Simulation summary

With r²SCAN+rVV10, we obtain for CdSnO2 (Pmn2_1) (-0.75% strain applied along the [010] axis) an atomic volume of 15 Å³ per atom.

Calculations on V2Pt2S6TeSe (Cm) with PBEsol yield an atomic volume of 19 Å³ per atom.